| compound | case | theory | bond length d_In–F in the product for the bond formed in the reaction [Å] |
|---|---|---|---|
| fluorinated bixbyite In2O3(111) surface with 3.4 bridging F/nm² | etch step *InF + HF(g) → *InF-F + H (on 1 O) (HF splitting its H-F bond), at a site with one In that starts bonded to O at 2.15, O at 2.16, O at 2.20, O at 2.25, O at 2.27 and F at 2.28 Å, 1.78 nm² cell | r²SCAN+rVV10 | 2.04 |